ordered Zr0.4Ti0.6N(001) (space group #12), 19.5 Å film by DFT-PBE -> electronic DOS in a window of about ±0.2 eV centered on the Fermi energy 0.451 states/eV per atom
AgMg(10-10) (space group #166), 4.3 Å film by DFT-PBEsol -> electronic DOS in a window of about ±0.2 eV centered on the Fermi energy 0.466 states/eV per atom
Pt3TeSSe4(010) (space group #8), 5.7 Å film by DFT (LDA) -> electronic DOS in a window of about ±0.2 eV centered on the Fermi energy 0.450 states/eV per atom
PdPt2Co3O6 (space group C2/m), (010) surface, 8.4 Å film by DFT (LDA) -> electronic DOS in a window of about ±0.2 eV centered on the Fermi energy 0.621 states/eV per atom, spin polarization around the Fermi energy -26.47 %, maximum atom-resolved spin moment 1.448 μB
B1 zirconium mononitride(001), 9.1 Å film by DFT (LDA) -> electronic DOS in a window of about ±0.2 eV centered on the Fermi energy 0.474 states/eV per atom
ordered PtS0.5Se0.5Te (space group #156), isolated sheet, 3 layers by PBE+D3(BJ) -> electronic DOS in a window of about ±0.2 eV centered on the Fermi energy 0.304 states/eV per atom
WC-type niobium mononitride(11-20) (space group #187), 4.4 Å film by RPBE -> electronic DOS in a window of about ±0.2 eV centered on the Fermi energy 0.883 states/eV per atom
LaPd2In (space group P63/mmc) by DFT (r2SCAN) -> electronic DOS in a window of about ±0.2 eV centered on the Fermi energy 0.498 states/eV per atom
ordered W0.5Mo0.5Si2, (100) surface slab, about 9 Å thick ({110} on the underlying tetragonal axes), with Ta for the outermost Mo by DFT (r2SCAN) -> electronic DOS in a window of about ±0.2 eV centered on the Fermi energy 0.457 states/eV per atom
Ag (space group Fm-3m) by PBE+D3(BJ) (remark: doubtful) -> electronic DOS in a window of about ±0.2 eV centered on the Fermi energy 0.265 states/eV per atom
Sn2Ir(111) (space group #225), 14.7 Å film by PBE+rVV10L -> electronic DOS in a window of about ±0.2 eV centered on the Fermi energy 0.601 states/eV per atom
Sn8AuPd(010) (space group #21), 5.8 Å film by DFT-PBEsol -> electronic DOS in a window of about ±0.2 eV centered on the Fermi energy 0.196 states/eV per atom
TaNb (space group Cmmm) by AM05 -> electronic DOS in a window of about ±0.2 eV centered on the Fermi energy 1.365 states/eV per atom, mean Fermi velocity ⟨v_F⟩ 5.500 10⁵ m/s
β-brass (CuZn) (space group Pm-3m) by DFT (LDA) -> electronic DOS in a window of about ±0.2 eV centered on the Fermi energy 0.253 states/eV per atom, mean Fermi velocity ⟨v_F⟩ 12.85 10⁵ m/s
PtNiGe (space group I-4m2), (100) surface, 5.8 Å film by DFT-PBE (remark: doubtful) -> electronic DOS in a window of about ±0.2 eV centered on the Fermi energy 0.384 states/eV per atom
C54-titanium disilicide(001), 8.5 Å film by vdW-DF-cx -> electronic DOS in a window of about ±0.2 eV centered on the Fermi energy 0.735 states/eV per atom
MnSb, (10-10) film, about 10 Å thick by WC -> electronic DOS in a window of about ±0.2 eV centered on the Fermi energy 0.638 states/eV per atom, spin polarization around the Fermi energy 8.01 %, maximum atom-resolved spin moment 3.213 μB
HfGa2 (space group I41/amd), (001) surface, 18.9 Å film by vdW-DF-C09 -> electronic DOS in a window of about ±0.2 eV centered on the Fermi energy 0.303 states/eV per atom
zirconium monosilicide, (010) surface slab, about 10 Å thick by DFT-PBE (remark: doubtful) -> electronic DOS in a window of about ±0.2 eV centered on the Fermi energy 0.378 states/eV per atom
D022 zirconium trialuminide(100) (space group #139), 7.9 Å film by DFT (r2SCAN) -> electronic DOS in a window of about ±0.2 eV centered on the Fermi energy 0.619 states/eV per atom
CsSeO4 (space group I41/amd), (001) surface, 10.9 Å film by DFT (r2SCAN) -> electronic DOS in a window of about ±0.2 eV centered on the Fermi energy 1.399 states/eV per atom
tantalum metal(110) (space group #229), 11.6 Å film by LDA (VWN) -> electronic DOS in a window of about ±0.2 eV centered on the Fermi energy 1.393 states/eV per atom
Co2La2O3Se2(100) (space group #139), 6.0 Å film by DFT-PBEsol (remark: not the ground state) -> electronic DOS in a window of about ±0.2 eV centered on the Fermi energy 0.475 states/eV per atom, spin polarization around the Fermi energy -48.59 %, maximum atom-resolved spin moment 1.921 μB
PdCo(100) (space group #59), 7.9 Å film by DFT (r2SCAN) -> electronic DOS in a window of about ±0.2 eV centered on the Fermi energy 0.856 states/eV per atom, spin polarization around the Fermi energy -68.45 %, maximum atom-resolved spin moment 2.222 μB